| compound | space group | system | expt. | method | me* [m_e] |
|---|---|---|---|---|---|
| YTaBr2Cl6 | P1 | - | - | LDA | 2.01 |
| TiO2 | P3221 | +1.6% uniaxial strain along [1-100], other dimensions held | unstrained TiO2 (anatase, I41/amd): electron mass 1 m_e (single crystal) | PBEsol | 1.14 |
| InGa2AlO6 | Cm, no. 8 | - | - | r²SCAN | 0.28 |
| SiO2 | Fddd | +1% uniaxial strain along [100], other dimensions held | SiO2 (amorphous): electron mass 0.5 m_e (film, tunnelling effective mass, thermally grown thin oxide, Fowler-Nordheim tunnelling) | PBE | 0.55 |